{"formula": "gas-phase silylation Sc(Me-amd)Cp2 + SiH4 → Sc(SiH3)Cp2 + HMe-amd", "case": "HMe-amd: N,N'-dimethylacetamidine, Me-amd: N,N'-dimethylacetamidinate", "xc": "ωB97M-V//ωB97X-D3(BJ)", "remark": "not checked against measurements", "ΔH of reaction at 298 K [kJ/mol]": 180.5, "Δ_rG(100 °C, 1 bar) [kJ/mol]": 162.3, "Δ_rG(200 °C, 1 bar) [kJ/mol]": 156.7, "Δ_rG(300 °C, 1 bar) [kJ/mol]": 151.1, "Δ_rG(400 °C, 1 bar) [kJ/mol]": 145.3}
{"formula": "monoclinic HfO2", "sg": "P21/c", "case": "(W_Hf–v_Hf) defect complex, charge -1, spin 1/2, about C1 symmetry, nucleus: Hf with 7 O at 2.04 to 2.26 Å, 4.28 Å from the atom with the most spin", "xc": "PBEsol on HSE06 geometries", "remark": "this charge is never the stable one", "local spin population from Voronoi analysis [electrons]": 0.001}
{"formula": "ordered GeSe0.25S0.75", "sg": "P-1", "case": "Br_S defect, chemically ordered alloy, 2i site, 3 Ge neighbors, mean bond length 2.44 Å", "xc": "DD-RSH-CAM", "d_NN(Br–Ge) at q = +1 [angstrom]": 2.67, "displacement of Br from the lattice site in charge state +1 [angstrom]": 0.03, "d_NN(Br–Ge) at q = -1 [angstrom]": 2.69, "displacement of Br from the lattice site in charge state -1 [angstrom]": 0.37}
{"formula": "initially bare Si0.5Ge0.5(100), with buckled dimers (p(2×2)), after adsorbing 8.2 H per nm²", "case": "reaction H(g) → H(surface), 1.23 nm² cell", "xc": "rev-vdW-DF2//r²SCAN+rVV10", "remark": "r2SCAN+rVV10 missed its lab check on metals; a rebuilt layer, which a real surface needn't reach; one random arrangement of the alloy", "ΔE_r averaged over coverage from 0 to this value [eV]": -2.97}
{"formula": "water-induced Si–O bond scission in aqueous Si(OH)F2-OSiH3 (a molecular model of SiO2)", "case": "in neat water with 6 additional explicit waters, associative route", "xc": "LC-ωPBE-D3(BJ)/SMD//B3LYP-D4", "remark": "this method missed its lab check; the change with temperature is unreliable", "log10(k_Eyring/s⁻¹) per bond at 80 °C in pure water": 6.5, "log10(k_Eyring/s⁻¹) per bond at 160 °C in pure water": 6.0}
{"formula": "oxygen-deficient m-ZrO2, S.G. P21/c, 3.12% of the oxygen sublattice vacant without charge compensation", "case": "in its most stable orientation for a coherent match to the (001) plane of the polar polymorph under -2% biaxial strain, Zr32O62 supercell", "xc": "DFT-PBEsol", "remark": "not checked against measurements", "energy relative to the polar orthorhombic Pca2_1 film [meV per formula unit]": -34.9}
{"formula": "amorphous multicomponent oxide with In, Ga and Zn cations in a mole ratio of 2:1:3", "case": "O atom (bonded to 2 In and 2 Zn at 1.93 to 2.25 Å), pristine, quenched model 6", "xc": "HSE06 on r²SCAN geometries", "remark": "such values missed their lab check; a learned potential made the glass; the sign means little, as η is near 1", "¹⁷O quadrupole coupling C_Q (eQV_zz/h) [MHz]": 2.48}
{"formula": "Ni2 Si1", "sg": "Pnma", "case": "Rh_i defect", "xc": "DFT-r2SCAN", "remark": "not checked against measurements; it pushes an atom of Ni off its site", "E_sol(Rh) vs. bulk Rh [eV]": 2.65}